We ran r²SCAN+rVV10+SOC on the $\mathrm{Br_{Se}}$ defect (site 1 of 3) in La$_{8}$As$_{3}$Se$_{5}$ [R$\bar{3}$m] (1/10 substitution) (remark: doubtful: it includes the strain energy of another functional's geometry) and found that its substitution energy E$_{sub}$ is 1.11 eV.